Simulation summary

| Crystal | Symmetry | Method | Remark | Mixing energy relative to CsAgCl2 and CsLiCl2 in the P4/nmm structure [meV atom⁻¹] |
|---|---|---|---|---|
| AgCl4Cs2Li | P4mm | DFT-HSE06 | doubtful: it includes the strain energy of another functional's geometry | 3.501 |